First-principles data

Calculations on W at the Hf position adjacent to Si at the Hf position in m-hafnia (N↑ − N↓ equivalent to 1 μB at q = +1 and 2 μB at q = 0, higher-lying local minimum at q = 0) with DD-r2SCAN (remark: the host also self-traps holes; such values missed their lab check) yield a luminescence band width at 0 K for capture of a hole by the defect with charge 0 of 0.54 eV.